First-principles data

r2SCAN+rVV10 run on LiSn4S8 (space group R-3m) finished: formation energy = -0.6 eV/atom
HSE06 run on Cd2P2O7 (space group #2) finished: computed smallest direct gap = 5.14 eV, crystallographic density D_x = 4.78 g/cm³, energy above the lowest-energy combination of other phases = -21 meV/atom; vs experiment: density = 4.97 g/cm³
r2SCAN+DMFT at 600 K, paramagnetic run on YCu3Cr4O12 (space group Im-3), double counting: following, kelvin: 600 finished: energy gap from paramagnetic DMFT = 0.0 eV, largest long-lived local moment of the paramagnet along a single axis from dynamical mean-field theory = 2.21 μ_B, largest instantaneous local magnetic moment along one axis from DMFT = 2.58 μ_B
r2SCAN+rVV10 run on MgLi3Ge (space group #63) finished: total magnetic moment per atom = 0.0 μ_B/atom
Boltzmann equation in PET-MAD, on a structure that the potential relaxed and DFT didn't run on MgSiN2 (space group #33), temperature: 300 finished: direction-averaged lattice thermal conductivity at 300 K from the phonon BTE with a machine-learning interatomic potential = 48.46 W m⁻¹ K⁻¹, MLIP-BTE lattice thermal conductivity κ_L in the best-conducting direction at 300 K = 49.75 W m⁻¹ K⁻¹, lattice thermal conductivity along the least conductive direction at 300 K (BTE, machine-learned potential) = 46.25 W m⁻¹ K⁻¹, max-to-min anisotropy ratio of the phonon thermal conductivity at 300 K from BTE calculations with a machine-learned force field = 1.08, average isotopically pure lattice thermal conductivity at 300 K (BTE, machine-learning potential) = 50.50 W m⁻¹ K⁻¹, average phonon linewidth-to-frequency ratio at 300 K from the Boltzmann transport equation with a machine-learned interatomic potential = 0.47 %
strained cells' levels (r2SCAN, without spin-orbit coupling) run on BeAg2SiTe4 (space group #82) finished: valence-band deformation potential = 2.3 eV
r²SCAN run on MnSbSe2Cl (space group #12) finished: crystallographic density D_x = 4.84 g/cm³, energy above the lowest-energy combination of other phases = 15 meV/atom, cohesion energy = 3.23 eV/atom
r2SCAN, for the best-conducting or the mean polarisation run on CuMg4O5 (space group I4/mmm) finished: energy ħω_pl of the lowest plasma resonance (highest-conductivity or mean polarisation) = 1.66 eV
r2SCAN+rVV10 run on Al2Te3 (space group #9) finished: elastic shear modulus = 19 GPa, E = 48 GPa
an independent-particle absorption spectrum (r2SCAN+rVV10, shifted to HSE06's gap) run on Ga2CaSi2O8 (space group #2), gap: HSE06, wavelength: 589, thickness: 500 finished: computed energy of the absorption threshold above the fundamental gap = 0.57 eV, refractive index at a wavelength of 589 nm = 1.64, double refraction for 589 nm light = 0.026
r2SCAN+rVV10 run on Sn7Co2La3 (space group #65) finished: site magnetic moment (max.) = 0.65 μ_B, saturation magnetic polarisation J_s = 0.05 T, magnitude of the spin polarization at the Fermi level = 26 %
Boltzmann equation in r2SCAN, with Cu's mass set to 114.8 run on chalcopyrite InCuS2, temperature: 300, mass of: Cu, mass: 114.8 finished: average lattice thermal conductivity at 300 K (BTE, r2SCAN) with the atomic mass of one element changed = 5.05 W m⁻¹ K⁻¹, lattice thermal conductivity along the most conductive direction at 300 K (BTE, r2SCAN, atomic mass of one element changed) = 5.26 W m⁻¹ K⁻¹, lowest directional κ_L at 300 K (r2SCAN, phonon BTE, mass of one element altered) = 4.94 W m⁻¹ K⁻¹, ratio of maximum to minimum directional lattice thermal conductivity at 300 K from the Boltzmann transport equation with r2SCAN and an altered atomic mass for one element = 1.06, direction-averaged κ_L at 300 K without isotope scattering (r2SCAN phonon BTE, modified atomic mass for one element) = 5.07 W m⁻¹ K⁻¹, average frequency-normalised phonon broadening at 300 K from Boltzmann transport in r2SCAN with a modified mass for one element = 1.93 %
G0W0@r2SCAN run on HgP2 (space group #164) finished: fast impact-ionisation onset E_onset (electrons, G0W0) = 3.74 eV, computed G₀W₀ QP energy gap taken as input to the ionization rates = 0.64 eV, electron lifetime τ(E_c + 15 eV) from G_0W_0 = 0.46 fs
r2SCANh run on TaLaON2 (space group #69) finished: ε_inf = 9.05, lowest zone-center optical phonon frequency = -188 cm⁻¹, highest Γ-point phonon frequency including LO–TO splitting = 927 cm⁻¹
r2SCAN's bands fitted to HSE06's (with spin-orbit coupling) run on GaMg2AgSe4 (space group #31), temperature: 900, bands: hse06, carriers: holes, doping: 19 finished: SOC-included HSE06 gap of the input bands = 2.52 eV
r2SCAN+rVV10 run on CaCu5-type Cu5Y finished: crystallographic density D_x = 7.84 g/cm³, energy above the lowest-energy combination of other phases = -32 meV/atom, cohesion energy = 4.35 eV/atom, total DOS at the Fermi energy = 0.47 per eV per atom